Calculated properties

compound; space group; system; theory; result
Y3ZrRh4; P4/mmm; -; HISS; electronic DOS in a window of about ±0.4 eV centered on the Fermi energy 0.412 states/eV per atom
Ti9VSi6; P312; neutral V interstitial, 32-atom cell; HSE06; electronic DOS in a window of about ±0.4 eV centered on the Fermi energy 0.423 states/eV per atom
WRu6Al5; Cmmm; neutral aluminum monovacancy (site 3 of 3), supercell of 36 atoms; HSE06; electronic DOS in a window of about ±0.4 eV centered on the Fermi energy 0.468 states/eV per atom
YPt4GaAl2; R-3m; neutral aluminum on the gallium site, supercell of 32 atoms; HSE06; electronic DOS in a window of about ±0.4 eV centered on the Fermi energy 0.206 states/eV per atom
Ti4AuAsN2; P-6m2; P substituting for As, 1 in 4; PBEsol; electronic DOS in a window of about ±0.4 eV centered on the Fermi energy 0.499 states/eV per atom
Hf3ZrO; R-3m; Ti substituting for Zr, 1 in 7; r²SCAN+SOC; electronic DOS in a window of about ±0.4 eV centered on the Fermi energy 0.685 states/eV per atom
YPtSi; Pnma; neutral native yttrium interstitial, supercell of 24 atoms; rev-vdW-DF2; electronic DOS in a window of about ±0.4 eV centered on the Fermi energy 0.413 states/eV per atom
Pd3Bi2MnO8; P-1; antimony-for-bismuth substitution, 1/4 substitution; r²SCAN+rVV10; "electronic DOS in a window of about ±0.4 eV centered on the Fermi energy 0.157 states/eV per atom; electron spin polarization in an energy window around E_F 20.00 %; total spin magnetic moment of the cell 6.025 μB; maximum local spin moment 2.804 μB"
ZnMn2Te4; I41/amd; Al substituting for Zn, 1 in 4; r²SCAN; "electronic DOS in a window of about ±0.4 eV centered on the Fermi energy 0.346 states/eV per atom; electron spin polarization in an energy window around E_F 90.85 %; total spin magnetic moment of the cell 32.99 μB; maximum local spin moment 4.275 μB"
V2CuNi5; Cmmm; -; LDA; electronic DOS in a window of about ±0.4 eV centered on the Fermi energy 0.805 states/eV per atom
MnFe5Co6; C2/m; Ni substituting for Co (next to 6 Fe and 2 Mn), 1 in 12; r²SCAN; "electronic DOS in a window of about ±0.4 eV centered on the Fermi energy 0.398 states/eV per atom; electron spin polarization in an energy window around E_F -28.72 %; total spin magnetic moment of the cell 57.62 μB; maximum local spin moment 3.531 μB"
Sc5SbTe4; I4/m; neutral tellurium monovacancy, supercell of 30 atoms; r²SCAN; electronic DOS in a window of about ±0.4 eV centered on the Fermi energy 0.630 states/eV per atom